Computed values

DFT-PBEsol run on Ti2Ru3Ga (P4/mmm), neutral Ru vacancy (next to 8 Ti), 24-atom cell (remark: doubtful) finished: density of states within about 0.4 eV of the Fermi energy = 0.558 states/eV per atom
rev-vdW-DF2 run on RuSe2 (C2/m) finished: density of states within about 0.4 eV of the Fermi energy = 0.422 states/eV per atom
WC run on Ca8Sb5Te (I-4), neutral Sb vacancy (site 2 of 2), 28-atom cell (remark: doubtful: the average over energy may be far from the value at the Fermi level itself, and can even change the other way) finished: density of states within about 0.4 eV of the Fermi energy = 0.115 states/eV per atom
N12 run on Nb6VPd (I4/mmm) finished: density of states within about 0.4 eV of the Fermi energy = 1.087 states/eV per atom
AM05 run on Th3P4-type La3Te4, selenium-for-tellurium substitution, 1 out of 16 finished: density of states within about 0.4 eV of the Fermi energy = 0.771 states/eV per atom
r²SCAN+SOC run on Zr4InC2S (#187), neutral vacancy on the sulfur sublattice, simulation box of 32 atoms finished: density of states within about 0.4 eV of the Fermi energy = 0.282 states/eV per atom
DFT-HSE06 run on Zr3MoHf2Ta2C4N4 (#12) finished: density of states within about 0.4 eV of the Fermi energy = 0.241 states/eV per atom
DFT-r2SCAN run on Sc4SiAsS2 (#10), neutral vacancy on the silicon sublattice, simulation box of 32 atoms finished: density of states within about 0.4 eV of the Fermi energy = 0.333 states/eV per atom
DFT-PBEsol run on Cu3Sn (#194), cadmium-for-copper substitution, 1 out of 18 finished: density of states within about 0.4 eV of the Fermi energy = 0.249 states/eV per atom
HISS run on WCo2Ni (P4/mmm), Fe substituting for Ni, 1 in 8 (remark: doubtful: the average over energy may be far from the value at the Fermi level itself, and can even change the other way) finished: density of states within about 0.4 eV of the Fermi energy = 0.359 states/eV per atom
DFT (LDA) run on Cu7In (#225) finished: density of states within about 0.4 eV of the Fermi energy = 0.266 states/eV per atom
r²SCAN+rVV10 run on Hf3Ir5B2 (#127) finished: density of states within about 0.4 eV of the Fermi energy = 0.279 states/eV per atom
DFT-r2SCAN run on KU2Se6 (#71) finished: density of states within about 0.4 eV of the Fermi energy = 0.399 states/eV per atom, spin polarisation near the Fermi level = 77.00 %, maximum local spin moment = 2.020 μ_B
DFT-PBEsol run on Mn5FeGe3 (P63/mcm), Mo substituting for Mn (11-fold site), 1 in 20 finished: density of states within about 0.4 eV of the Fermi energy = 0.819 states/eV per atom, spin polarisation near the Fermi level = 3.95 %, net spin magnetic moment per cell = 48.83 μ_B, maximum local spin moment = 2.312 μ_B
DFT-HSE06 run on ScHf2Zr4Ti (#123), magnesium-for-titanium substitution, 1 out of 4 finished: density of states within about 0.4 eV of the Fermi energy = 1.029 states/eV per atom
r²SCAN+rVV10 run on δ-Al3Ni2, copper-for-nickel substitution, 1 out of 18 finished: density of states within about 0.4 eV of the Fermi energy = 0.245 states/eV per atom